Computed values

When KSbSe$_{2}$ (C2/c) is calculated with PBEsol, the formation energy is -0.7 eV/atom. When SrCa$_{3}$Ge$_{4}$ (Cm) (+1% uniaxial strain along [100]) is calculated with r²SCAN, the lowest optical phonon at the zone centre (negative if imaginary) is 83.42 cm⁻¹. When ZrSiN$_{2}$O (Cc) is calculated with MVS (remark: doubtful), the hole mass (harmonic mean over directions) is 2.084 m_e. We ran SG4 on delafossite AgAlO$_{2}$ (R$\bar{3}$m) and found that its static dielectric constant is 11.